First-principles data

compound & space group & case & functional & density of states within about 0.2 eV of the Fermi level [states/eV per atom] \\
\hline
Mo3NbW2Ag2 & Pmm2 & at 3 GPa & SOGGA & 0.894 \\